First-principles data

At the HSE06@PBE level, Ca₂LaTaO₆ (space group No. 25) (external pressure of 2 GPa) shows a calculated electronic band gap of 3.7 eV.
At the DFT (PBEsol) level, Ge5Si (space group Imm2) shows a mean atomic volume of 22 Å3/atom.
According to DFT (PBE), a sheet of niobium diselenide (remark: without LO-TO splitting) has a highest Γ-point phonon frequency of 286 cm-1.
According to rev-vdW-DF2, Pb₄SSe₃ (space group No. 25) has a mean atomic volume of 28 Å3/atom.